DFT results

[LAK on r²SCAN geometries] a-InGaZnO₄ (cooling rate 3 K/ps), Ga atom (bonded to 5 O; 1.66 Å from the defect) at an O vacancy (charge +2; the missing O was bonded to 3 Ga; nearest metals Ga at 1.7 Å, Ga at 2.1 Å, Ga at 2.7 Å, Ga at 2.7 Å and In at 3.3 Å) (remark: such values missed their lab check; a learned potential made the glass; includes a lasting rearrangement of the glass): C_Q(⁷¹Ga) = -10.8 MHz